Simulation summary

Crystal & Symmetry & System & Functional & Result \\
\hline
TaMn2S6 & - & As-for-S substitution (next to 2 Mn and 1 Ta) in a sheet, 1 in 18 & DFT (PBEsol) & lattice parameter a 3.260 Å; b 16.58 Å; height difference Δz between the highest and lowest atoms 3.181 Å; mean dopant-site bond length (CN = 3) 2.515 Å; per-atom area change ΔA/A0 -1.368 % \\
cubic Pa3P4 & I-43d & - & HISS & density of states within about 0.4 eV of the Fermi energy 0.704 states/eV per atom \\